Calculated properties

Q: What does r2SCAN+rVV10 give for the reaction Mo(NMe2)3* + H2 → MoH(NMe2)2* + HNMe2 on amorphous MoO3 with 4.1 OH per nm² (a model of molybdenum's native oxide), carrying the product of O-H* + Mo(NMe2)4 → O-Mo(NMe2)3* + HNMe2 (supercell area of 1.46 nm²) (remark: its electronic state is in doubt; one patch of a glass that a learned potential made; the precursor's own reaction is doubtful)?
A: The net Bader charge of the reacting Mo atom at the TS is 2.24 e and the net Bader charge of the reacting N atom at the TS is -1.14 e.

Q: What does r2SCAN+rVV10 give for the reaction MoCl5 → MoCl4* + Cl* on H/Co(0001) (θ = 1 ML, fcc hollows) (supercell area of 0.84 nm²) (remark: the saddle may be that of another motion)?
A: The net Bader charge of the reacting Mo atom at the TS is 1.85 e and the net Bader charge of the reacting Cl atom at the TS is -0.55 e.

Task: estimate the r2SCAN+rVV10 result for the reaction MoO2(acac)* + H2 → MoHO(OH)(acac)* on hydroxylated monoclinic ZrO2(-111), with 4.5 bridging OH per nm², carrying the product of O-H* + MoO2(acac)2 → O-MoO2(acac)* + Hacac (supercell area of 1.33 nm²).
Answer: net Bader charge of the reacting Mo atom at the TS 2.72 e and net Bader charge of the reacting O atom at the TS -1.09 e

Task: estimate the r2SCAN+rVV10 result for the reaction [C4H9S]* + InCp → C5H5* + [C4H9S]In (InCp = (cyclopentadienyl)indium) at a full inhibitor layer of butanethiol (bound by BuSH → C4H9S* + ½ H2; 5.9 per nm²) on bare Mo(110) (1.54 nm² cell) (remark: an unconfirmed saddle).
Answer: net Bader charge of the reacting Mo atom at the TS 0.13 e, net Bader charge of the reacting S atom at the TS -0.69 e and net Bader charge of the reacting In atom at the TS 0.46 e

Q: What does r2SCAN+rVV10 give for the reaction MoCl5 → MoCl4* + Cl* at a full inhibitor layer of aniline (bound by aniline → C6H6N* + ½ H2; 3.7 per nm²), less one molecule per cell, on clean (110) facet of Cu (supercell area of 1.08 nm²) (remark: other bonds change too; the inhibitors move aside, over an unknown barrier)?
A: The net Bader charge of the reacting Mo atom at the TS is 1.69 e and the net Bader charge of the reacting Cl atom at the TS is -0.58 e.

Task: estimate the r2SCAN+rVV10 result for the reaction Mo(NMe2)3* + H2 → MoH(NMe2)2* + HNMe2 on O-Mo(NMe2)3* on amorphous HfO2 (6.7 OH nm⁻²) formed from Mo(NMe2)4 and O-H* by HNMe2 elimination (supercell area of 1.19 nm²) (remark: one patch of a glass that a learned potential made; the precursor's own reaction is doubtful).
Answer: net Bader charge of the reacting Mo atom at the TS 2.05 e and net Bader charge of the reacting N atom at the TS -1.15 e

Q: What does r2SCAN+rVV10 give for the reaction MoO2Br* + H2 → MoHOBr(OH)* on amorphous Ta2O5 surface of 4.7 OH/nm² carrying the O-MoO2Br* product of the MoO2Br2 step O-H* + MoO2Br2 → O-MoO2Br* + HBr (supercell area of 1.27 nm²) (remark: one patch of a glass that a learned potential made; the precursor's own reaction is doubtful; the reference surface relaxed to a lower form; the slab has a lower form)?
A: The net Bader charge of the reacting Mo atom at the TS is 2.52 e and the net Bader charge of the reacting O atom at the TS is -1.05 e.